r²SCAN+U gives tavorite FeSO4F in C2/c, monoclinic (at a temperature of 600 K) a κ_L,a of 3.6 W/m·K, a LTC along the b-axis of 1.4 W/m·K and a c-axis phonon thermal conductivity k_ph of 3.1 W/m·K.
r²SCAN+U predicts that TiS2O6 in P2_1/c, monoclinic (at a temperature of 300 K) has a lattice component of thermal conductivity (κ_l) of 2.1 W/m·K, a phonon thermal conductivity of the isotopically pure crystal of 2.1 W/m·K, a lattice thermal conductivity at a grain size of 100 nm of 1.9 W/m·K, a thermal diffusivity α (lattice only) of 0.97 mm²/s and a heat-capacity-weighted anharmonic linewidth (% of frequency) of 3.8.
r²SCAN+U predicts that MnTiS3O12 in R3c, rhombohedral (at a temperature of 300 K) has a lattice component of thermal conductivity (κ_l) of 2.0 W/m·K, a phonon thermal conductivity of the isotopically pure crystal of 2.0 W/m·K, a lattice thermal conductivity at a grain size of 100 nm of 1.7 W/m·K, a thermal diffusivity α (lattice only) of 1.0 mm²/s and a heat-capacity-weighted anharmonic linewidth (% of frequency) of 2.8.
r²SCAN+U gives double perovskite NbCoSr2O6 in Fm-3m, cubic (at a temperature of 600 K) a lattice component of thermal conductivity (κ_l) of 4.1 W/m·K, a phonon thermal conductivity of the isotopically pure crystal of 4.1 W/m·K, a lattice thermal conductivity at a grain size of 100 nm of 3.8 W/m·K, a thermal diffusivity α (lattice only) of 1.3 mm²/s, a heat-capacity-weighted anharmonic linewidth (% of frequency) of 4.6 and a third-order anharmonic force in classically sampled thermal configurations as a percent of the harmonic force of 18.
r2SCAN gives TmSO5H in P2_1/c, monoclinic (at a temperature of 600 K) a LTC along the b-axis of 1.0 W/m·K.
r2SCAN gives paralstonite BaCaC2O6 (at a temperature of 300 K) a lattice component of thermal conductivity (κ_l) of 1.6 W/m·K, a thermal diffusivity α (lattice only) of 0.80 mm²/s and a heat-capacity-weighted anharmonic linewidth (% of frequency) of 3.4.
r2SCAN gives BaZnC2N4 in Pbca, orthorhombic (at a temperature of 300 K) a κ_L,a of 1.7 W/m·K, a LTC along the b-axis of 2.0 W/m·K and a c-axis phonon thermal conductivity k_ph of 2.0 W/m·K.
r²SCAN+rVV10 gives YO4N in Pcca, orthorhombic (at a temperature of 300 K) a κ_L,a of 4.8 W/m·K, a LTC along the b-axis of 1.1 W/m·K and a c-axis phonon thermal conductivity k_ph of 5.1 W/m·K.
r²SCAN+U gives NaFeS2O8 in C2/m, monoclinic (at a temperature of 300 K) a lattice component of thermal conductivity (κ_l) of 2.1 W/m·K, a phonon thermal conductivity of the isotopically pure crystal of 2.1 W/m·K, a lattice thermal conductivity at a grain size of 100 nm of 1.9 W/m·K, a thermal diffusivity α (lattice only) of 0.94 mm²/s and a heat-capacity-weighted anharmonic linewidth (% of frequency) of 4.0.
r2SCAN gives beta-Li2SO4 (at a temperature of 300 K) a κ_L,a of 4.6 W/m·K, a LTC along the b-axis of 6.5 W/m·K and a c-axis phonon thermal conductivity k_ph of 4.8 W/m·K.
r²SCAN+U gives V4MnO12 in C2, monoclinic (at a temperature of 300 K) a κ_L,a of 1.4 W/m·K, a LTC along the b-axis of 1.4 W/m·K and a c-axis phonon thermal conductivity k_ph of 1.8 W/m·K.
r²SCAN+rVV10 predicts that VCuO4 in Imma, orthorhombic (at a temperature of 600 K) has a lattice component of thermal conductivity (κ_l) of 4.2 W/m·K, a phonon thermal conductivity of the isotopically pure crystal of 4.2 W/m·K, a lattice thermal conductivity at a grain size of 100 nm of 3.9 W/m·K, a thermal diffusivity α (lattice only) of 1.2 mm²/s, a heat-capacity-weighted anharmonic linewidth (% of frequency) of 7.7 and a third-order anharmonic force in classically sampled thermal configurations as a percent of the harmonic force of 22.
r2SCAN predicts that GeSi2O6 in C2/c (at 600 K) has a κ_L,a of 3.9 W/m·K, a LTC along the b-axis of 2.4 W/m·K and a c-axis phonon thermal conductivity k_ph of 3.6 W/m·K.
r2SCAN gives AgSO4 in P-1 (at 300 K) a κ_L,a of 3.3 W/m·K, a LTC along the b-axis of 4.2 W/m·K and a c-axis phonon thermal conductivity k_ph of 3.4 W/m·K.
r²SCAN+U predicts that Y2CoS2O14Te2 in P-1, triclinic (at a temperature of 300 K) has a lattice component of thermal conductivity (κ_l) of 1.9 W/m·K, a phonon thermal conductivity of the isotopically pure crystal of 1.9 W/m·K, a lattice thermal conductivity at a grain size of 100 nm of 1.6 W/m·K, a thermal diffusivity α (lattice only) of 0.92 mm²/s and a heat-capacity-weighted anharmonic linewidth (% of frequency) of 2.6.
r2SCAN predicts that anhydrite (CaSO4) (at a temperature of 300 K) has a lattice component of thermal conductivity (κ_l) of 6.2 W/m·K, a phonon thermal conductivity of the isotopically pure crystal of 6.2 W/m·K, a lattice thermal conductivity at a grain size of 100 nm of 5.0 W/m·K, a thermal diffusivity α (lattice only) of 2.9 mm²/s and a heat-capacity-weighted anharmonic linewidth (% of frequency) of 1.4. When CaSO4 (Cmcm) is measured, the thermal conductivity is 4.76 W/(m K) (anhydrite, polycrystal, 298 K, average over crystal orientations).
r2SCAN gives K2CN2 in C2/m, monoclinic (at a temperature of 300 K) a κ_L,a of 3.4 W/m·K, a LTC along the b-axis of 3.0 W/m·K and a c-axis phonon thermal conductivity k_ph of 3.6 W/m·K.
r2SCAN predicts that ZrNb(PO4)3 in R3c (at 300 K) has a κ_L,a of 1.7 W/m·K, a LTC along the b-axis of 1.7 W/m·K and a c-axis phonon thermal conductivity k_ph of 1.4 W/m·K.
r2SCAN predicts that PbRaSi2O6 in Cmcm, orthorhombic (at a temperature of 300 K) has a κ_L,a of 1.7 W/m·K and a c-axis phonon thermal conductivity k_ph of 2.6 W/m·K.
r²SCAN+U gives Mn2S3O12 in R-3, rhombohedral (at a temperature of 300 K) a κ_L,a of 2.3 W/m·K, a LTC along the b-axis of 2.3 W/m·K and a c-axis phonon thermal conductivity k_ph of 1.9 W/m·K.
r2SCAN gives Al2BaO4 in Ama2, orthorhombic (at a temperature of 300 K) a κ_L,a of 2.9 W/m·K, a LTC along the b-axis of 1.7 W/m·K and a c-axis phonon thermal conductivity k_ph of 1.5 W/m·K.
r2SCAN predicts that K2CaSi2O5(CO3) in P6322 (at 300 K) has a lattice component of thermal conductivity (κ_l) of 2.4 W/m·K, a phonon thermal conductivity of the isotopically pure crystal of 2.4 W/m·K, a lattice thermal conductivity at a grain size of 100 nm of 2.2 W/m·K, a thermal diffusivity α (lattice only) of 1.2 mm²/s and a heat-capacity-weighted anharmonic linewidth (% of frequency) of 3.0.
r²SCAN+U predicts that MnMgP2O7 in C2, monoclinic (at a temperature of 300 K) has a κ_L,a of 1.7 W/m·K, a LTC along the b-axis of 1.5 W/m·K and a c-axis phonon thermal conductivity k_ph of 2.0 W/m·K.
r2SCAN gives LiNO3 in R-3c (at 300 K) a κ_L,a of 2.9 W/m·K, a LTC along the b-axis of 2.9 W/m·K and a c-axis phonon thermal conductivity k_ph of 3.3 W/m·K. Experiment gives it a thermal conductivity of 1.37 W/(m K) (solid) and a thermal conductivity of 1.35 W/(m K).